First-principles data

vacuum-separated Hf₀.₅Zr₀.₅O₂ (101) slab containing 8 cation planes and constructed from the non-centrosymmetric orthorhombic structure (space group Pca2_1), spontaneous polarization along c, Hf/Zr/Hf/Zr plane sequence, 3 H₂O/37 Å² adsorbed on each face, 1 H⁺/37 Å² shifted from the + face to the − face | LDA on r²SCAN+rVV10 geometries (remark: not checked against measurements; sensitive to the arrangement of H) | vacuum level difference between the polar faces (positive minus negative) -0.07 eV